DFT results

rev-vdW-DF2//PBE0-D3(BJ) predicts that the gas-phase reaction Al(N(CH3)2)2(Me-amd) → Al(CH3NC(CH2)NCH3)(N(CH3)2) + HN(CH3)2 (Me-amd: N,N'-dimethylacetamidinate) (remark: the same calculation in ωB97M-V missed its lab check on main-group barriers; the saddle lies below the separated products) has an activation enthalpy at 298 K (one step) of 149.2 kJ/mol.
r2SCAN-D4//ωB97X-D3(BJ) predicts that the gas-phase dissociative ionization e⁻ + GeHFCl → GeHF + Cl⁺ + 2 e⁻ (remark: not checked against measurements) has a thermochemical threshold energy at 0 K of 15.84 eV.
HSE06+rVV10 on r2SCAN+rVV10 geometries predicts that Li adatom on free-standing 1H-MoSe$_2$ monolayer with a MoSe_6 vacancy, one Mo removed with all six nearest Se (remark: the same calculation in r2SCAN+rVV10 missed its lab check; the empty opening is metastable) has a binding energy (at its deepest site, against the free atom, positive if bound) of 3.15 eV and an energy relative to an adatom on the pristine sheet (at its deepest site) of -1.52 eV.
ωB97M-V//r2SCAN+rVV10 gives the vacancy left by removing a top Al atom (originally bonded to 5 F) and 3 F on alpha-AlF$_3$ (01$\bar{1}$2), 5-fold coordinated site (1.92 nm² cell) (remark: not checked against measurements) a change in energy once the other metal atoms can change sites of -0.37 eV.
r2SCAN gives O interstitial at the asymmetric Σ75 (3 $\bar{4}$ 0)/(2 $\bar{1}$1 10) grain boundary in fcc Cu (misorientation 52.2°) (site ranked 69 of 96 from the most stable by a learned potential, 1.04 solute atoms per nm²) (remark: not checked against measurements; it moved off that site as it relaxed) a segregation energy from its most stable site in bulk Cu (negative if bound) of -0.56 eV.
ωB97M-V/SMD//B3LYP-D4 with 12 explicit outer waters gives the ligand substitution [Al(H$_2$O)$_6$]³⁺ + C$_3$H$_6$NO$_3$⁻ → [Al(C$_3$H$_6$NO$_3$)(H$_2$O)$_4$]²⁺ + 2 H$_2$O in water (ligand, in any protonation state: L-serinate) (remark: this method missed its lab check; the method's mean absolute error on like measurements is 1.8 log units) a log10 of the binding constant at 25 °C of 6.8 and a standard Gibbs energy of reaction at 25 °C of -38.6 kJ/mol.
RPBE//rev-vdW-DF2 predicts that the reaction Al(CH3CH(CH2)CH3)3(g) + Ti(C6H6)2(g) → TiAl(s) + 21/8 CH3C(CH2)CH3(g) + 9/2 CH3CCH(g) (remark: this method missed its lab check, putting depositions too far uphill) has an electronic reaction energy of 7.11 eV, a reaction free energy with each gas at 1 bar (200 °C) of 2.16 eV, a reaction free energy with each gas at 1 bar (300 °C) of 1.22 eV and a reaction free energy with each gas at 1 bar (400 °C) of 0.29 eV.
r2SCAN ΔSCF gives a Zn atom (neighbours O at 2.00, 2.12, 2.14 and 2.15 Å; H at 1.72 Å; nearest metal In at 3.07 Å; 1.72 Å from the defect) at an O vacancy holding two H (charge +2; as one H on metal and a hydroxyl; the missing O was bonded to 2 Ga and 1 Zn; nearest metals Ga at 2.0 Å, Zn at 2.1 Å, Ga at 2.5 Å, Ga at 3.1 Å and In at 3.4 Å) in non-crystalline InGaZnO$_4$ (remark: not checked against measurements; a learned potential made the glass; without the cell's charged background, about 0.2 eV higher per unit of positive charge) a core-level Zn 2p binding-energy shift (relative to its element's mean in the defect-free film) of 0.15 eV.
PBEsol + non-self-consistent spin-orbit coupling on rescaled r2SCAN geometries gives a free-standing 3.08 nm thick (100) film of elemental silver (space group Fm$\bar{3}$m) (15 atomic layers, 300 K, current along [011]) (remark: not checked against measurements) a ballistic conductance per width of 35.4 G₀/nm, a ballistic conductance per cross-sectional area of 0.903 ×10¹⁵ S/m², a ratio to the bulk's ballistic conductance per area of 0.977 and a ratio to the bulk's conductivity (at the same constant relaxation time) of 0.940.
TASK gives an O vacancy with added N near the interface of amorphous HfO2 on amorphous In2O3 (0.0 Å into the amorphous HfO2 from interface 1) (remark: one site in one model; a metastable level in HSE06; the same calculation in HSE06 missed its lab check) a transition level above valence band of amorphous In2O3 (+1/0) of 0.71 eV and a transition level above valence band of amorphous In2O3 (0/-1) of 0.84 eV.
RPBE//rev-vdW-DF2 gives SiCl2N(C(CH3)(NCH3))(CH3) adsorbed on Ni/Si-terminated NiSi(010) (axes b < a < c) (remark: the same calculation in rev-vdW-DF2 missed its lab check) a formation energy (against CH4(g), NH3(g), SiH4(g), HCl(g) and H2(g)) of 3.23 eV.
PBEsol + transition-state theory with r2SCAN vibrations gives Si on Zr's site paired with one Zr vacancy in zirconium monosilicide (space group Cmcm) (remark: the same calculation in r2SCAN missed its lab check on diffusion in compounds; a lower path may exist) a log10 of the defect's own diffusion coefficient in cm²/s at 300 °C (along a) of -26.2.